Simulation summary

- ZrTi2SnS8 [#12], -1.5% uniaxial strain along [100]: PBE+D3(BJ) lattice constant a 22.96 Å, lattice constant b 3.525 Å, lattice constant c 6.109 Å, density 3.889 g/cm³, mean distance to the nearest neighbour 2.488 Å, shortest distance from Zr to its first shell of neighbours 2.529 Å
- ordered Sn0.2Ge0.8Se0.2Te0.8 [#8]: DFT-PBEsol lattice constant a 7.379 Å, lattice constant b 4.172 Å, lattice constant c 17.20 Å, density 6.317 g/cm³, mean distance to the nearest neighbour 2.797 Å, β of the conventional cell 97.51 °
- Zr2TiGeO8 [Cm], -2.4% biaxial strain in the (010) plane: DFT-r2SCAN lattice constant a 11.47 Å, lattice constant b 3.954 Å, lattice constant c 7.218 Å, density 4.681 g/cm³, mean distance to the nearest neighbour 1.868 Å, shortest distance from Zr to its first shell of neighbours 1.935 Å
- CsGeI2Br [#47], +1% uniaxial strain along [100]: DFT-PBE lattice constant a 4.522 Å, lattice constant b 5.523 Å, lattice constant c 8.184 Å, density 4.381 g/cm³, mean distance to the nearest neighbour 3.154 Å, shortest distance from Br to its first shell of neighbours 2.762 Å
- ordered PbZr0.5Ti0.5O3 [#44]: DFT-PBEsol lattice constant a 5.722 Å, lattice constant b 8.024 Å, lattice constant c 5.803 Å, density 8.096 g/cm³, mean distance to the nearest neighbour 2.035 Å
- ordered Si0.5Ge2.5N4 [#6], -0.75% uniaxial strain along [001]: DFT-PBEsol lattice constant a 7.979 Å, lattice constant b 3.057 Å, lattice constant c 7.928 Å, density 4.970 g/cm³, mean distance to the nearest neighbour 1.805 Å, shortest distance from Ge to its first shell of neighbours 1.821 Å
- ordered W0.5Mo0.5PI [#187], at 8 GPa: PBE+D3(BJ) lattice constant a 3.233 Å, lattice constant c 11.91 Å, density 9.171 g/cm³, mean distance to the nearest neighbour 2.581 Å, shortest distance from Mo to its first shell of neighbours 2.405 Å, longest distance from Mo to its first shell of neighbours 2.405 Å
- NaLaRu2O6 [P4/mmm]: DFT-PBE lattice constant a 3.972 Å, lattice constant c 7.727 Å, density 6.268 g/cm³, mean distance to the nearest neighbour 2.105 Å